* amorphous InGaZnO4 of low density (5.24 g/cm³), Zn atom (neighbours O at 1.93, 1.98 and 2.08 Å; H at 1.60 Å; nearest metal Ga at 2.94 Å; 1.6 Å from the defect) at interstitial H (charge -1; as H on metal; nearest metals Zn at 1.6 Å, Zn at 1.7 Å, Ga at 2.7 Å, Zn at 3.1 Å and In at 3.1 Å): r²SCAN (remark: not checked against measurements; a learned potential made the glass; usually not the lowest form at this charge; without the cell's charged background, about 0.2 eV higher per unit of positive charge; with the core hole its sign may differ) initial-state Zn 1s binding-energy shift (relative to its element's mean in the defect-free film) -0.09 eV, initial-state Zn 1s binding-energy shift (relative to the same atom without the defect) -0.36 eV
* amorphous oxide of In and Zn in the atomic ratio 1:3, Zn atom (neighbours O at 1.97, 1.99 and 2.03 Å; H at 1.59 Å; nearest metal Zn at 2.75 Å; 1.59 Å from the defect) at an O vacancy holding one H (charge -1; as H on metal; the missing O was bonded to 1 In and 3 Zn; nearest metals Zn at 1.5 Å, Zn at 1.7 Å, Zn at 1.8 Å, Zn at 2.6 Å and Zn at 2.9 Å): r²SCAN (remark: not checked against measurements; a learned potential made the glass; metals trap two of the electrons, and in HSE06 such forms are almost never as stable as charge +1; without the cell's charged background, about 0.2 eV higher per unit of positive charge; with the core hole its sign may differ) initial-state Zn 1s binding-energy shift (relative to its element's mean in the defect-free film) 0.19 eV, initial-state Zn 1s binding-energy shift (relative to the same atom without the defect) 0.33 eV
* amorphous In-Ga-Zn oxide (In:Ga:Zn = 1:1:4), Zn atom (bonded to 4 O; 2.37 Å from the defect) at interstitial H (charge +1; as a hydroxyl; nearest metals Zn at 2.4 Å, Zn at 2.4 Å, Zn at 2.5 Å, Zn at 2.7 Å and Zn at 2.8 Å): r²SCAN (remark: not checked against measurements; a learned potential made the glass; without the cell's charged background, about 0.2 eV higher per unit of positive charge; with the core hole its sign may differ) initial-state Zn 1s binding-energy shift (relative to its element's mean in the defect-free film) -0.21 eV, initial-state Zn 1s binding-energy shift (relative to the same atom without the defect) 0.10 eV
* amorphous 1:1:2 indium-gallium-zinc oxide, Zn atom (bonded to 5 O; 3.98 Å from the defect) at interstitial H (charge -1; as H on metal; nearest metals Zn at 1.7 Å, Ga at 1.7 Å, Zn at 2.9 Å, Zn at 3.0 Å and In at 3.3 Å): r²SCAN (remark: not checked against measurements; a learned potential made the glass; usually not the lowest form at this charge; includes a lasting rearrangement of the glass; without the cell's charged background, about 0.2 eV higher per unit of positive charge; with the core hole its sign may differ) initial-state Zn 1s binding-energy shift (relative to its element's mean in the defect-free film) -0.30 eV, initial-state Zn 1s binding-energy shift (relative to the same atom without the defect) -0.18 eV
* amorphous 5:1:3 indium-gallium-zinc oxide, Zn atom (with a share of the trapped electrons; neighbours O at 1.95, 1.98 and 2.11 Å; nearest metal Ga at 2.38 Å; 1.71 Å from the defect) at an O vacancy (charge 0; the missing O was bonded to 2 In, 1 Ga and 1 Zn; nearest metals Ga at 1.7 Å, Zn at 1.7 Å, In at 2.5 Å, In at 3.0 Å and Ga at 3.5 Å): r²SCAN (remark: not checked against measurements; a learned potential made the glass; with the core hole its sign may differ) initial-state Zn 1s binding-energy shift (relative to its element's mean in the defect-free film) 0.56 eV, initial-state Zn 1s binding-energy shift (relative to the same atom without the defect) 0.27 eV
* amorphous 2:1:2 indium-gallium-zinc oxide, Zn atom (bonded to 4 O; 3.57 Å from the defect) at an O vacancy (charge +2; the missing O was bonded to 1 In and 2 Ga; nearest metals Ga at 2.6 Å, In at 2.7 Å, Ga at 2.8 Å, Zn at 3.3 Å and Ga at 3.3 Å): r²SCAN (remark: not checked against measurements; a learned potential made the glass; without the cell's charged background, about 0.2 eV higher per unit of positive charge; with the core hole its sign may differ) initial-state Zn 1s binding-energy shift (relative to its element's mean in the defect-free film) 0.22 eV, initial-state Zn 1s binding-energy shift (relative to the same atom without the defect) 0.08 eV
* amorphous 3:1:1 indium-gallium-zinc oxide, Zn atom (bonded to 4 O; 2.77 Å from the defect) at an O vacancy holding one H (charge -1; as H on metal; the missing O was bonded to 2 In and 2 Zn; nearest metals Ga at 1.6 Å, In at 1.6 Å, Zn at 2.1 Å, Ga at 3.2 Å and Zn at 3.4 Å): r²SCAN (remark: not checked against measurements; a learned potential made the glass; it may ionize in a larger cell; metals trap two of the electrons, and in HSE06 such forms are almost never as stable as charge +1; without the cell's charged background, about 0.2 eV higher per unit of positive charge; with the core hole its sign may differ) initial-state Zn 1s binding-energy shift (relative to its element's mean in the defect-free film) -0.30 eV, initial-state Zn 1s binding-energy shift (relative to the same atom without the defect) -0.22 eV
* amorphous oxide of In and Zn in the atomic ratio 2:1, Zn atom (bonded to 4 O; 3.70 Å from the defect) at interstitial H (charge -1; as a hydroxyl; nearest metals Zn at 2.2 Å, In at 2.6 Å, Zn at 2.9 Å, In at 3.1 Å and In at 3.1 Å): r²SCAN (remark: not checked against measurements; a learned potential made the glass; the structure isn't a minimum in HSE06; it may ionize in a larger cell; metals trap two of the electrons, and in HSE06 such forms are almost never as stable as charge +1; includes a lasting rearrangement of the glass; without the cell's charged background, about 0.2 eV higher per unit of positive charge; with the core hole its sign may differ) initial-state Zn 1s binding-energy shift (relative to its element's mean in the defect-free film) -0.24 eV, initial-state Zn 1s binding-energy shift (relative to the same atom without the defect) -0.22 eV
* amorphous In-Ga-Zn oxide (In:Ga:Zn = 1:3:6), Zn atom (bonded to 4 O; 3.49 Å from the defect) at interstitial H (charge -1; as H on metal; nearest metals Zn at 1.6 Å, Zn at 1.6 Å, In at 2.7 Å, Zn at 3.1 Å and Zn at 3.2 Å): r²SCAN (remark: not checked against measurements; a learned potential made the glass; usually not the lowest form at this charge; includes a lasting rearrangement of the glass; without the cell's charged background, about 0.2 eV higher per unit of positive charge; with the core hole its sign may differ) initial-state Zn 1s binding-energy shift (relative to its element's mean in the defect-free film) -0.14 eV, initial-state Zn 1s binding-energy shift (relative to the same atom without the defect) -0.01 eV
* amorphous oxide of In and Zn in the atomic ratio 1:1, Zn atom (bonded to 4 O; 3.95 Å from the defect) at interstitial H (charge -1; as a hydroxyl; nearest metals Zn at 2.5 Å, Zn at 2.6 Å, Zn at 2.7 Å, In at 2.8 Å and Zn at 3.0 Å): r²SCAN (remark: not checked against measurements; a learned potential made the glass; it may ionize in a larger cell; metals trap two of the electrons, and in HSE06 such forms are almost never as stable as charge +1; includes a lasting rearrangement of the glass; without the cell's charged background, about 0.2 eV higher per unit of positive charge; with the core hole its sign may differ) initial-state Zn 1s binding-energy shift (relative to its element's mean in the defect-free film) 0.24 eV, initial-state Zn 1s binding-energy shift (relative to the same atom without the defect) -0.03 eV
* amorphous 1:2:1 indium-gallium-zinc oxide, Zn atom (bonded to 5 O; to 4 O without the defect; 2.26 Å from the defect) at interstitial H (charge -1; as a hydroxyl; nearest metals Zn at 2.3 Å, Ga at 2.4 Å, Zn at 2.9 Å, In at 2.9 Å and Ga at 3.0 Å): r²SCAN (remark: not checked against measurements; a learned potential made the glass; metals trap two of the electrons, and in HSE06 such forms are almost never as stable as charge +1; includes a lasting rearrangement of the glass; without the cell's charged background, about 0.2 eV higher per unit of positive charge; with the core hole its sign may differ) initial-state Zn 1s binding-energy shift (relative to its element's mean in the defect-free film) 0.01 eV, initial-state Zn 1s binding-energy shift (relative to the same atom without the defect) -0.15 eV
* amorphous 3:1:2 indium-gallium-zinc oxide, Zn atom (bonded to 4 O; 3.60 Å from the defect) at an O vacancy (charge 0; the missing O was bonded to 1 In, 1 Ga and 2 Zn; nearest metals Ga at 1.7 Å, Zn at 1.8 Å, Zn at 1.9 Å, In at 2.6 Å and Ga at 3.3 Å): r²SCAN (remark: not checked against measurements; a learned potential made the glass; with the core hole its sign may differ) initial-state Zn 1s binding-energy shift (relative to its element's mean in the defect-free film) -0.20 eV, initial-state Zn 1s binding-energy shift (relative to the same atom without the defect) 0.06 eV